substitutional Sb at a lattice site 2.3 Å below the stepped Ru(10-15) surface by rev-vdW-DF2 → h_Sb above the clean-surface top atomic plane -2.29 Å, Sb displacement from the ideal lattice site 0.03 Å, shortest Sb–Ru distance 2.64 Å, QTAIM charge of Sb 0.58 e, maximum host-atom displacement Δr_max 0.16 Å
Sb in place of one Si atom 3.1 Å below the Si-terminated PtSi(011) surface, axes b < a < c by rev-vdW-DF2 → h_Sb above the clean-surface top atomic plane -2.88 Å, Sb displacement from the ideal lattice site 0.17 Å, shortest Sb–Pt distance 2.60 Å, shortest Sb–Si distance 3.03 Å, QTAIM charge of Sb 0.84 e, maximum host-atom displacement Δr_max 0.38 Å